Computed values

We ran rev-vdW-DF2 on ordered BaTe0.25Se0.75S (Cm, No. 8) and found that its calculated VBM–CBM gap is 0.59 eV.
When SrAuZn2Ge (Fmm2, No. 42) is calculated with PBEsol, the calculated VBM–CBM gap is 0.00 eV.
When the (100) face of ordered Sc0.75In0.25N (Pmmn, No. 59) (8.0 Å slab) is calculated with HSE12, the calculated VBM–CBM gap is 0.65 eV.
When Be2Mg4Te3Se2S (Cm) is calculated with MGGAC, the calculated VBM–CBM gap is 2.98 eV.